Crystal, Space group, System, Theory, Remark, Result
hexagonal Mg5Zn3, #193, "Al dopant on a Zn site, substitution level 1/12", r2SCAN meta-GGA, -, lattice parameter a 8.015 Å; unit cell dimension c 5.530 Å; avg. dopant–NN distance (11 neighbors) 2.939 Å; volume change per atom 0.628 %
FeInGaSe4, I-4, -, TM, -, net spin moment 0.57 μB/atom
monoclinic In5P3Sb2, #5, -, r2SCAN meta-GGA, -, average volume per atom 29.2 Å3/atom
Hf3Ti2Ge3, P63/mcm, "Ga substituting for Ge, 1 in 12", r2SCAN meta-GGA, -, lattice parameter a 7.808 Å; unit cell dimension c 5.339 Å; avg. dopant–NN distance (11 neighbors) 2.837 Å; volume change per atom 0.183 %
triclinic Ga3AlP4, #2, "neutral P interstitial, 32-site supercell", HSE06 hybrid DFT, -, computed HOMO-LUMO energy gap ΔE_HL 0.061 eV; total spin magnetic moment of the cell 1 μB; maximum spin magnetic moment on a single atom 0.270 μB
monoclinic VSnS2Se2, #8, "I dopant on a Se site (next to 1 Sn and 2 V), substitution level 1/12", r²SCAN+D3(BJ), -, ΔE_sub -1.00 eV
monoclinic La2Zr2GeO9, #12, "neutral Zr-on-La antisite defect (14-fold site), supercell size: 28 atoms, reference: pure elements", HSE06 hybrid DFT, doubtful: it includes the strain energy of another functional's geometry, formation energy E_f 3.64 eV
hexagonal Mo2Ga2C, #194, -, optPBE-vdW, -, density of states within about 0.4 eV of the Fermi energy 0.439 states/eV per atom